Calculated properties

a-In–Ga–Zn–O with cation ratio In:Ga:Zn = 1:3:2, Ga atom (bonded to 4 O at 1.80 to 1.84 Å), no defects, quench #1 by HSE06 on r2SCAN geometries (remark: such values missed their lab check; a learned potential made the glass) -> ⁷¹Ga quadrupole coupling constant (C_Q) 9.1 MHz
amorphous Al2O3 capacitor with TiN(001) electrodes, O atom (bonded to 3 Al at 1.80 to 2.02 Å and 1 Ti at 2.10 Å; 2.0 Å into the amorphous Al2O3 from the electrode's outer plane) in a stack by PBEsol ΔSCF on r2SCAN geometries (remark: atoms' shifts narrowly missed their lab check; one small model of the interface; the stack has a lower, rebuilt form; the shift's zero is unsure by a few tenths of an eV) -> E_B − ⟨E_B⟩ for O 1s (average taken in amorphous Al2O3, 3–5.5 Å from the metal) -0.78 eV, initial-state O 1s CLS relative to the average line 3 to 5.5 Å into the amorphous Al2O3 from the metal -0.10 eV, final-state (relaxation) component of the O 1s chemical shift referenced to the mean peak position in amorphous Al2O3 at 3 to 5.5 Å from the metal -0.68 eV
AlN (wurtzite), Mg content 16.7% and Ti content 16.7% of cation sites, (0001) film, -3% biaxial strain, one Al32Mg8Ti8N48 SQS by GGA-PBEsol (remark: not checked against measurements) -> longitudinal wave velocity along the c axis at constant electric displacement 9.90 km s⁻¹
single Ir adatom on a free-standing h-BN monolayer containing a single B vacancy by r2SCAN+rVV10 (remark: this method missed its lab check) -> adsorption energy at the most stable site, relative to the isolated atom (positive = bound) 9.24 eV, transition-state energy relative to the isolated atom, for passage through the sheet -7.06 eV, energy change on moving one Ir atom from the bulk to its most stable site -1.66 eV, transition-state energy for passing through the sheet, relative to bulk Ir 0.52 eV, ΔE at the most stable site, relative to an adatom on the defect-free sheet -8.18 eV, energy relative to an adatom on the pristine sheet at the transition state for passing through -6.00 eV
bixbyite In2O3 (Ia-3), La_In, In site with C2 symmetry, neutral charge state by HSE -> La–O distance to the 2 nearest O neighbors 2.29 Å, radial force constant k_r between La and each of its 2 nearest O neighbours 6.2 eV/Å², La–O distance (3rd to 4th nearest O atoms) 2.36 Å, La–O bond-stretching force constant k (3rd–4th closest O atoms) 4.9 eV/Å², d(La–O) for the 5th–6th nearest O atoms 2.41 Å, k_stretch(La–O) for the 5th–6th nearest O 3.6 eV/Å²
CH3CH* -> CH2CH* + H* on PtSi(011) with Si termination, in the b < a < c setting by rev-vdW-DF2 (remark: not checked against measurements) -> reaction energy at infinite separation of the adsorbed species -0.51 eV
clean TiN (100) facet, tetrakis(dimethylamido)hafnium adsorbed on a full inhibitor layer of trimethoxy(propyl)silane (bound by Si(nPr)(OMe)3 → SiC5H13O2* + CH3O*; 1.7 per nm²), 1.78 nm² supercell, gas pressure 10 Pa by transition-state theory on r2SCAN+rVV10 (remark: not checked against measurements; its electronic state is in doubt; with estimated vibrations) -> log10 θ_mol,eq (fractional, non-reactive) at 250 °C -9.2
Al/Co-terminated CoAl(110) with adsorbed CH2CHCC by r2SCAN+rVV10//rev-vdW-DF2 (remark: the same calculation in rev-vdW-DF2 missed its lab check; the slab's lower magnetic state isn't used) -> E_f (vs. CH4(g), H2(g)) 4.86 eV
NF3 adsorbed on bare Ge(100), with buckled dimers (p(2×2)), coverage 0.78 per nm², reacted: split into NF2 (on Ge) and F (on Ge), 1 F-N bond opened by HSE06-D3//r2SCAN+rVV10 (remark: the same calculation in r2SCAN+rVV10 missed its lab check; other products may be lower) -> reactive chemisorption energy, gas-phase reference (negative = exothermic) -3.35 eV
SiOCH, modeled as methylated amorphous SiO2 with 2.8 Si-CH3 and 1.4 OH per nm², reaction [C4H10O3Si]H* + RuO4 → [C4H10O3Si]RuO3(OH)* at a full inhibitor layer of butyltrihydroxysilane (bound by Si(nBu)(OH)3 → SiC4H11O3* + H*; 2.8 per nm²), less one molecule per cell,, 1.45 nm² supercell, gas pressure 10 Pa by transition-state theory on optB88-vdW//r2SCAN+rVV10 (remark: not checked against measurements; an unconfirmed saddle; one patch of a glass that a learned potential made; the product can fall back, so it assumes a further step that takes 1 s; the slab may have a lower form; with estimated vibrations) -> log10 of the net turnover frequency in s⁻¹ at 150 °C, neglecting competing reactions -16.3, log10 of the net turnover frequency in s⁻¹ at 250 °C, neglecting competing reactions -15.6, log10 of the net turnover frequency in s⁻¹ at 350 °C, neglecting competing reactions -15.2
gas-phase dissociative electron attachment e⁻ + SiH2(NsBu2) → SiH2⁻ + NsBu2 by r2SCAN-D4//ωB97X-D3(BJ) (remark: not checked against measurements) -> thermochemical onset at 0 K 1.59 eV
clean Mo(110), reaction Mo(NMe2)4 → Mo(NMe2)3* + NMe2* (Mo(NMe2)4 = tetrakis(dimethylamido)molybdenum) at a full inhibitor layer of butanethiol (bound by BuSH → C4H9S* + ½ H2; 5.9 per nm²), less one molecule per cell,, 1.54 nm² supercell, gas pressure 10 Pa by transition-state theory on rev-vdW-DF2//r2SCAN+rVV10 (remark: not checked against measurements; from a constrained structure, not a true saddle; its electronic state is in doubt; with estimated vibrations) -> log10 of the rate constant from the adsorbed state in s⁻¹ at 250 °C -51.2
Mo2CoB2 (Immm) by RPBE (remark: not checked against measurements) -> e-ph coupling constant 0.310, λ_tr (∥ a) 0.331, transport e-ph coupling strength in the b direction, λ_tr,b 0.354, c-axis transport electron–phonon coupling constant 0.342, logarithmically averaged phonon energy ħω_log 30.1 meV
gaseous RuF2Cl, name: chlorodifluororuthenium by binary-encounter-Bethe (BEB) theory on Hartree-Fock orbitals with an ωB97M-V threshold (remark: not checked against measurements; Hartree-Fock's electronic state may differ from DFT's) -> rate coefficient for ionization by electron impact (Maxwell–Boltzmann distribution, k_BT_e = 2 eV) 9.1e-17 m³/s, rate coefficient for ionization by electron impact (Maxwell–Boltzmann distribution, k_BT_e = 3 eV) 9.5e-16 m³/s, rate coefficient for ionization by electron impact (Maxwell–Boltzmann distribution, k_BT_e = 5 eV) 7.7e-15 m³/s, rate coefficient for ionization by electron impact (Maxwell–Boltzmann distribution, k_BT_e = 10 eV) 4.8e-14 m³/s
helium–molybdenum neutral-atom pair in isolation, lowest-energy state found, zero impact parameter, as a function of c.m. collision energy by scalar-relativistic LDA (remark: not checked against measurements) -> r_min at 1000 eV 0.2623 Å, r_min at 3000 eV 0.1476 Å
benzotriazole adsorbed on bare C54-TiSi2(001), non-dissociative adsorption, θ = 0.64 nm⁻² by rev-vdW-DF2 (remark: not checked against measurements; the thin slab distorts; the surface is metastable, as it has a lower form) -> adsorption energy, defined as E(adsorbate/surface) − E(surface) − E(free adsorbate) -2.22 eV